Computed values

formula  space group  system  theory  remark  surface energy [J/m²]
tetragonal TaBe8Sn7As16  I-4  (105) slab  r2SCAN  -  0.82
FePd6Au  Fm-3m  (100) surface  r2SCAN  -  1.62
In5Sn2Bi5  C2/m  (31-3) surface  r2SCAN+rVV10  -  0.36
Ba15SrCu32O32  I-4m2  (100) surface  r2SCAN  may be polar  0.86
Ba2NiWO6  Fm-3m  (111) surface  r2SCAN+U  -  1.07
triclinic Ag2HgSnTeSe3  P1  (101) slab  r2SCAN  -  0.24
tetragonal MgPd2Cu  I4/mmm  (101) slab  r2SCAN  -  1.63
NbFeGe  P-62m  (001) surface  r2SCAN  -  2.27
CrB-type vanadium monoboride  Cmcm  (010) slab  r2SCAN+rVV10  -  4.39
triclinic La8Sc7MoO24  P-1  (01-1) slab  r2SCAN  may be polar  1.50
cubic W3Al  Pm-3n  (110) slab  r2SCAN  -  3.22
cubic Mo3Ni2N  P4_132  (221) slab, NSP calculation  r2SCAN  -  2.84